crystal; space group; system; method; theoretical energy band gap [eV]; experiment
KH2PO3S; Cm, #8; -; HSE06; 5.96; -
CsCaP; P4/nmm; +1% biaxial strain in the (001) plane; SCAN0; 3.12; -
SnSi3; R3m, #160; +1.6% biaxial strain in the (0001) plane, other dimensions held; HSE06; 0.80; -
NbSbP2O10; P4mm; -0.8% biaxial strain in the (001) plane; HSE06; 3.44; -
MoPt2-type VPt2; Immm, #71; -1.5% biaxial strain in the (010) plane; r2SCAN+SOC; 0.00; -
Sr3CaS4; Cmmm, #65; -; LDA; 2.27; -
GaAl2B2N5; Imm2, #44; -; LDA; 2.49; -
ScAlN2; P4/mmm, #123; at 1.5 GPa; LDA; 0.50; -
ilmenite-type ZnGeO3; R-3, #148; -1.5% biaxial strain in the (11-20) plane; RS-DDH; 5.27; -
Zr3SSeTe4; P3m1, #156; -; HISS; 0.00; -
Zn2Sn2P3As; C2, #5; -; optB88-vdW; 0.53; -
MgCo; P4/mmm, #123; -; PBEsol; 0.00; -
CsLi2BiBr6; R-3, #148; -1% biaxial strain in the (10-10) plane; HSE06; 4.24; -
Mg3HgO4; R-3m, #166; -; r²SCAN; 1.53; -
CaAg2Se2; P-3m1, #164; on the lattice of SrAg2Se2; r²SCAN; 0.91; -
NaCl-type TlBr; -; -; HSE06; 2.89; TlBr (Pm-3m): band gap = 2.66 eV (indirect)